Simulation summary

1. a-Ga-Zn-O (cation ratio Ga:Zn = 5:1), O vacancy (charge +1; the missing O was bonded to 3 Ga; nearest metals Ga at 1.6 Å, Ga at 2.3 Å, Ga at 2.5 Å, Ga at 2.9 Å and Ga at 3.3 Å): LAK on r2SCAN geometries (remark: not checked against measurements; a learned potential made the glass; it may ionize in a larger cell; this form is never the stable one in HSE06) standard deviation of the full EPR spectrum due to In, Ga and H hyperfine splittings 123.3 mT, standard deviation σ of the entire In, Ga and H hyperfine pattern in ESR after removing the nucleus with the largest contribution 8.0 mT, participation ratio (PR) of the spin density as a fraction of a roughly 170-atom cell 0.027
2. non-crystalline InGaZnO4 formed by cooling at 3 kelvin per picosecond, O vacancy (charge +1; the missing O was bonded to 2 In and 1 Zn; nearest metals Zn at 1.9 Å, In at 2.0 Å, In at 2.0 Å, Ga at 3.3 Å and Zn at 3.6 Å): HSE06 on r2SCAN geometries (remark: not checked against measurements; a learned potential made the glass; this form is never the stable one in HSE06) standard deviation of the full EPR spectrum due to In, Ga and H hyperfine splittings 212.4 mT, standard deviation σ of the entire In, Ga and H hyperfine pattern in ESR after removing the nucleus with the largest contribution 140.6 mT, participation ratio (PR) of the spin density as a fraction of a roughly 170-atom cell 0.070
3. amorphous In-Ga-Zn oxide (In:Ga:Zn = 1:2:1), interstitial H (charge 0; as H on metal; nearest metals Zn at 1.7 Å, Ga at 2.5 Å, Ga at 2.8 Å, Ga at 2.9 Å and In at 2.9 Å): LAK on r2SCAN geometries (remark: not checked against measurements; a learned potential made the glass; this form is never the stable one in HSE06) standard deviation of the full EPR spectrum due to In, Ga and H hyperfine splittings 18.3 mT, standard deviation σ of the entire In, Ga and H hyperfine pattern in ESR after removing the nucleus with the largest contribution 3.6 mT, participation ratio (PR) of the spin density as a fraction of a roughly 170-atom cell 0.035
4. a-Ga-Zn-O (cation ratio Ga:Zn = 1:1), O vacancy (charge +1; the missing O was bonded to 1 Ga and 3 Zn; nearest metals Zn at 1.9 Å, Zn at 1.9 Å, Ga at 2.0 Å, Zn at 2.1 Å and Zn at 3.7 Å): HSE06 on r2SCAN geometries (remark: not checked against measurements; a learned potential made the glass; this form is never the stable one in HSE06) standard deviation of the full EPR spectrum due to In, Ga and H hyperfine splittings 7.2 mT, standard deviation σ of the entire In, Ga and H hyperfine pattern in ESR after removing the nucleus with the largest contribution 4.8 mT, participation ratio (PR) of the spin density as a fraction of a roughly 160-atom cell 0.078
5. a-InGaZnO (In:Ga:Zn = 3:1:2), O vacancy (charge +1; the missing O was bonded to 2 In and 1 Ga; nearest metals In at 1.9 Å, In at 2.1 Å, Ga at 2.3 Å, In at 3.3 Å and In at 3.7 Å): HSE06 on r2SCAN geometries (remark: not checked against measurements; a learned potential made the glass; it may ionize in a larger cell; this form is never the stable one in HSE06) standard deviation of the full EPR spectrum due to In, Ga and H hyperfine splittings 211.1 mT, standard deviation σ of the entire In, Ga and H hyperfine pattern in ESR after removing the nucleus with the largest contribution 108.7 mT, participation ratio (PR) of the spin density as a fraction of a roughly 170-atom cell 0.054
6. amorphous Ga-Zn oxide (Ga:Zn = 2:1), O vacancy (charge +1; the missing O was bonded to 3 Ga; nearest metals Ga at 1.6 Å, Ga at 1.9 Å, Ga at 2.1 Å, Zn at 3.2 Å and Ga at 3.2 Å): HSE06 on r2SCAN geometries (remark: not checked against measurements; a learned potential made the glass; this form is never the stable one in HSE06) standard deviation of the full EPR spectrum due to In, Ga and H hyperfine splittings 79.4 mT, standard deviation σ of the entire In, Ga and H hyperfine pattern in ESR after removing the nucleus with the largest contribution 54.4 mT, participation ratio (PR) of the spin density as a fraction of a roughly 170-atom cell 0.041
7. a-InGaZnO (In:Ga:Zn = 1:3:2), O vacancy holding two H (charge +1; as two H on metals; the missing O was bonded to 1 In, 1 Ga and 2 Zn; nearest metals Ga at 1.7 Å, Zn at 1.9 Å, Zn at 2.3 Å, In at 2.8 Å and Zn at 3.5 Å): LAK on r2SCAN geometries (remark: not checked against measurements; a learned potential made the glass; this form is never the stable one in HSE06) standard deviation of the full EPR spectrum due to In, Ga and H hyperfine splittings 19.8 mT, standard deviation σ of the entire In, Ga and H hyperfine pattern in ESR after removing the nucleus with the largest contribution 4.0 mT, participation ratio (PR) of the spin density as a fraction of a roughly 170-atom cell 0.020
8. non-crystalline Ga2O3, O vacancy (charge +1; the missing O was bonded to 3 Ga; nearest metals Ga at 1.5 Å, Ga at 1.8 Å, Ga at 2.3 Å, Ga at 3.2 Å and Ga at 3.3 Å): LAK on r2SCAN geometries (remark: not checked against measurements; a learned potential made the glass; this form is never the stable one in HSE06) standard deviation of the full EPR spectrum due to In, Ga and H hyperfine splittings 53.6 mT, standard deviation σ of the entire In, Ga and H hyperfine pattern in ESR after removing the nucleus with the largest contribution 29.1 mT, participation ratio (PR) of the spin density as a fraction of a roughly 180-atom cell 0.042
9. a-In-Ga-O (cation ratio In:Ga = 1:1), O vacancy holding two H (charge +1; as H2; the missing O was bonded to 1 In and 2 Ga; nearest metals Ga at 1.8 Å, In at 2.1 Å, Ga at 3.0 Å, Ga at 3.0 Å and Ga at 3.2 Å): LAK on r2SCAN geometries (remark: not checked against measurements; a learned potential made the glass; it may ionize in a larger cell; this form is never the stable one in HSE06) standard deviation of the full EPR spectrum due to In, Ga and H hyperfine splittings 137.0 mT, standard deviation σ of the entire In, Ga and H hyperfine pattern in ESR after removing the nucleus with the largest contribution 81.6 mT, participation ratio (PR) of the spin density as a fraction of a roughly 180-atom cell 0.043
10. amorphous In-Ga oxide (In:Ga = 1:2), O vacancy (charge +1; the missing O was bonded to 3 Ga; nearest metals Ga at 2.0 Å, Ga at 2.1 Å, Ga at 2.4 Å, Ga at 2.8 Å and Ga at 3.3 Å): r²SCAN (remark: not checked against measurements; a learned potential made the glass; this form is never the stable one in HSE06) standard deviation of the full EPR spectrum due to In, Ga and H hyperfine splittings 72.3 mT, standard deviation σ of the entire In, Ga and H hyperfine pattern in ESR after removing the nucleus with the largest contribution 39.3 mT, participation ratio (PR) of the spin density as a fraction of a roughly 180-atom cell 0.047
11. a-InGaZnO (In:Ga:Zn = 1:3:6), O vacancy holding one H (charge 0; as H on metal; the missing O was bonded to 1 Ga and 3 Zn; nearest metals Zn at 1.6 Å, Zn at 1.7 Å, Zn at 1.8 Å, Zn at 3.5 Å and Zn at 3.5 Å): LAK on r2SCAN geometries (remark: not checked against measurements; a learned potential made the glass; this form is never the stable one in HSE06) standard deviation of the full EPR spectrum due to In, Ga and H hyperfine splittings 4.5 mT, standard deviation σ of the entire In, Ga and H hyperfine pattern in ESR after removing the nucleus with the largest contribution 2.4 mT, participation ratio (PR) of the spin density as a fraction of a roughly 150-atom cell 0.046
12. a-InGaZnO (In:Ga:Zn = 1:1:2), O vacancy (charge +1; the missing O was bonded to 2 Ga and 1 Zn; nearest metals Ga at 1.7 Å, Ga at 2.2 Å, Ga at 3.1 Å, Zn at 3.3 Å and Zn at 3.4 Å): LAK on r2SCAN geometries (remark: not checked against measurements; a learned potential made the glass; this form is never the stable one in HSE06) standard deviation of the full EPR spectrum due to In, Ga and H hyperfine splittings 67.0 mT, standard deviation σ of the entire In, Ga and H hyperfine pattern in ESR after removing the nucleus with the largest contribution 30.9 mT, participation ratio (PR) of the spin density as a fraction of a roughly 160-atom cell 0.052
13. a-InGaZnO (In:Ga:Zn = 1:4:1), O vacancy holding one H (charge 0; as H on metal; the missing O was bonded to 2 Ga and 1 Zn; nearest metals Ga at 1.7 Å, Ga at 2.0 Å, Zn at 2.2 Å, Ga at 3.3 Å and Ga at 3.3 Å): HSE06 on r2SCAN geometries (remark: not checked against measurements; a learned potential made the glass; it may ionize in a larger cell; this form is never the stable one in HSE06) standard deviation of the full EPR spectrum due to In, Ga and H hyperfine splittings 112.0 mT, standard deviation σ of the entire In, Ga and H hyperfine pattern in ESR after removing the nucleus with the largest contribution 39.8 mT, participation ratio (PR) of the spin density as a fraction of a roughly 170-atom cell 0.038
14. a-InGaZnO (In:Ga:Zn = 1:1:4), interstitial H (charge 0; as H on metal; nearest metals Zn at 1.7 Å, Zn at 1.7 Å, Zn at 3.3 Å, Ga at 3.4 Å and In at 3.5 Å): r²SCAN (remark: not checked against measurements; a learned potential made the glass; the structure isn't a minimum in HSE06; this form is never the stable one in HSE06) standard deviation of the full EPR spectrum due to In, Ga and H hyperfine splittings 11.2 mT, standard deviation σ of the entire In, Ga and H hyperfine pattern in ESR after removing the nucleus with the largest contribution 8.1 mT, participation ratio (PR) of the spin density as a fraction of a roughly 160-atom cell 0.083
15. a-InGaZnO (In:Ga:Zn = 2:1:2), O vacancy (charge +1; the missing O was bonded to 1 In and 2 Ga; nearest metals Ga at 1.6 Å, Ga at 2.0 Å, In at 2.5 Å, Zn at 3.4 Å and Zn at 3.5 Å): HSE06 on r2SCAN geometries (remark: not checked against measurements; a learned potential made the glass; the structure isn't a minimum in HSE06; it may ionize in a larger cell; this form is never the stable one in HSE06) standard deviation of the full EPR spectrum due to In, Ga and H hyperfine splittings 112.5 mT, standard deviation σ of the entire In, Ga and H hyperfine pattern in ESR after removing the nucleus with the largest contribution 11.7 mT, participation ratio (PR) of the spin density as a fraction of a roughly 160-atom cell 0.025
16. a-Ga-Zn-O (cation ratio Ga:Zn = 1:5), O vacancy (charge +1; the missing O was bonded to 2 Ga and 1 Zn; nearest metals Ga at 1.8 Å, Ga at 2.0 Å, Zn at 2.6 Å, Zn at 3.0 Å and Zn at 3.4 Å): LAK on r2SCAN geometries (remark: not checked against measurements; a learned potential made the glass; this form is never the stable one in HSE06) standard deviation of the full EPR spectrum due to In, Ga and H hyperfine splittings 38.5 mT, standard deviation σ of the entire In, Ga and H hyperfine pattern in ESR after removing the nucleus with the largest contribution 21.6 mT, participation ratio (PR) of the spin density as a fraction of a roughly 150-atom cell 0.069
17. amorphous In-Ga-Zn oxide (In:Ga:Zn = 3:1:1), O vacancy holding one H (charge 0; with one electron trapped on metals): r²SCAN (remark: not checked against measurements; a learned potential made the glass; such forms are almost never the stable ones; most sites may ionize in a larger cell) standard deviation of the full EPR spectrum due to In, Ga and H hyperfine coupling, averaged over 5 sites 328.4 mT, rms width of the whole ESR spectrum from In, Ga and H hyperfine splittings (smallest of 5 sites) 142.4 mT, largest overall EPR linewidth (standard deviation) from In, Ga and H hyperfine interactions across 5 sites 464.3 mT, site-to-site scatter (1σ, 5 sites) in the standard deviation of the entire EPR pattern arising from In, Ga and H hyperfine interactions 129.6 mT
18. a-InGaZnO (In:Ga:Zn = 4:1:1), O vacancy (charge +1; the missing O was bonded to 4 In; nearest metals In at 1.8 Å, In at 2.1 Å, In at 2.2 Å, In at 2.6 Å and In at 3.6 Å): LAK on r2SCAN geometries (remark: not checked against measurements; a learned potential made the glass; this form is never the stable one in HSE06) standard deviation of the full EPR spectrum due to In, Ga and H hyperfine splittings 205.7 mT, standard deviation σ of the entire In, Ga and H hyperfine pattern in ESR after removing the nucleus with the largest contribution 62.8 mT, participation ratio (PR) of the spin density as a fraction of a roughly 170-atom cell 0.063
19. a-In-Ga-O (cation ratio In:Ga = 1:5), O vacancy (charge +1; the missing O was bonded to 3 Ga; nearest metals Ga at 1.7 Å, Ga at 1.9 Å, Ga at 2.3 Å, In at 3.5 Å and Ga at 3.7 Å): r²SCAN (remark: not checked against measurements; a learned potential made the glass; this form is never the stable one in HSE06) standard deviation of the full EPR spectrum due to In, Ga and H hyperfine splittings 54.0 mT, standard deviation σ of the entire In, Ga and H hyperfine pattern in ESR after removing the nucleus with the largest contribution 23.8 mT, participation ratio (PR) of the spin density as a fraction of a roughly 180-atom cell 0.042
20. amorphous In-Ga-Zn oxide (In:Ga:Zn = 4:2:3), O vacancy (charge +1; the missing O was bonded to 3 In; nearest metals In at 2.1 Å, In at 2.1 Å, In at 2.5 Å, Zn at 2.9 Å and In at 3.3 Å): r²SCAN (remark: not checked against measurements; a learned potential made the glass; it may ionize in a larger cell; this form is never the stable one in HSE06) standard deviation of the full EPR spectrum due to In, Ga and H hyperfine splittings 223.7 mT, standard deviation σ of the entire In, Ga and H hyperfine pattern in ESR after removing the nucleus with the largest contribution 107.7 mT, participation ratio (PR) of the spin density as a fraction of a roughly 170-atom cell 0.077
21. a-InGaZnO (In:Ga:Zn = 2:1:1), O vacancy (charge +1; the missing O was bonded to 2 In and 1 Ga; nearest metals Ga at 1.8 Å, In at 2.1 Å, In at 2.4 Å, In at 2.8 Å and Ga at 3.4 Å): HSE06 on r2SCAN geometries (remark: not checked against measurements; a learned potential made the glass; this form is never the stable one in HSE06) standard deviation of the full EPR spectrum due to In, Ga and H hyperfine splittings 217.8 mT, standard deviation σ of the entire In, Ga and H hyperfine pattern in ESR after removing the nucleus with the largest contribution 19.1 mT, participation ratio (PR) of the spin density as a fraction of a roughly 170-atom cell 0.050
22. a-InGaZnO (In:Ga:Zn = 5:1:6), O vacancy (charge +1; the missing O was bonded to 2 In and 2 Zn; nearest metals In at 2.0 Å, Zn at 2.0 Å, In at 2.5 Å, Zn at 2.7 Å and Zn at 3.1 Å): r²SCAN (remark: not checked against measurements; a learned potential made the glass; it may ionize in a larger cell; this form is never the stable one in HSE06) standard deviation of the full EPR spectrum due to In, Ga and H hyperfine splittings 304.6 mT, standard deviation σ of the entire In, Ga and H hyperfine pattern in ESR after removing the nucleus with the largest contribution 64.9 mT, participation ratio (PR) of the spin density as a fraction of a roughly 160-atom cell 0.092